HISS predicts that interstitial H near the orthorhombic HfO2(100)/amorphous SiO2 interface (4.0 Å into the orthorhombic HfO2 from interface 2, bonded to 1 O at charge +1, bonded to 3 Hf at charge -1) (remark: one site in one model; a metastable level in HSE06; the H stays a proton, with its electrons on the stack's own atoms; the same calculation in HSE06 missed its lab check) has a CTL (+1/0) relative to the o-HfO2 VBM of 5.95 eV and a CTL (0/-1) relative to the o-HfO2 VBM of 3.35 eV.